Calculated properties

crystal; space group; case; theory; average DOS within approximately ±0.4 eV of the Fermi level [states/eV per atom]
Yb-Cu-In compound YbCu4In; F-43m; -; DFT-HSE06; 0.353
ZrTiGe; I4/mmm; -; DFT-PBEsol; 0.919
lanthanum copper oxide (LaCuO3); R-3c; Nb substitutional on Cu, 1 of 8 replaced; DFT-PBEsol; 0.269
lanthanum osmium boride (LaOs2B2); Fddd; P substitutional on B, 1 of 12 replaced; DFT-PBEsol; 0.373